HSE06+BSE gives AlB3N4 (space group P-4m2) (+3.6% biaxial strain in the (001) plane) an index of refraction at 589 nm (excitons included) of 2.176.

In the lab, CSi (P63mc) shows a refractive index of 2.64 (4H, at 600 nm). G0W0+BSE gives 4H-CSi an index of refraction at 589 nm (excitons included) of 2.601.

HSE06+BSE predicts that HfLa2O7Zr (space group Cm) has an index of refraction at 589 nm (excitons included) of 1.974.

HSE06+BSE predicts that Br2O2Sr2Zn (space group C2/m) (fixed Sr2ZnO2I2 cell) has an index of refraction at 589 nm (excitons included) of 2.028.

HSE06+BSE gives BrCl5Sr3 (space group Amm2) (fixed Ba3BrCl5 cell) an index of refraction at 589 nm (excitons included) of 1.897.

G0W0+BSE gives O6SeTe (space group R-3) an index of refraction at 589 nm (excitons included) of 2.327.

HSE06+BSE predicts that RbLiBr2 (space group Immm) (at 1.5 GPa) has an index of refraction at 589 nm (excitons included) of 1.845.

Measurements on unstrained Mg2SiO4 (olivine) find a refractive index of 1.651 (at 589 nm, mean index). HSE06+BSE predicts that Mg2SiO4 (space group Fd-3m) (-3.6% biaxial strain in the (001) plane, other dimensions held) has an index of refraction at 589 nm (excitons included) of 1.748.